r2SCAN predicts that MgHfIrGa (space group F4̄3m) has a mean Bader charge (Mg) of 1.61 e, a mean Bader charge (Hf) of 1.53 e, a mean Bader charge (Ir) of -2.44 e and a mean Bader charge (Ga) of -0.70 e.

GW (G₀W₀@HSE06) gives Ba₂Si (space group Pnma) a theoretical band gap of 0.4 eV.

r2SCAN predicts that Sr₃IrSn₃ (space group C2/m) has a mean Bader basin volume (Sr) of 21.3 Å³, a mean Bader basin volume (Ir) of 32.0 Å³ and a mean Bader basin volume (Sn) of 38.6 Å³.

r2SCAN+rVV10 predicts that Sr₄GaAs₄ (space group P4₂/nmc) has a mean Bader basin volume (Sr) of 20.4 Å³, a mean Bader basin volume (Ga) of 15.2 Å³ and a mean Bader basin volume (As) of 40.9 Å³.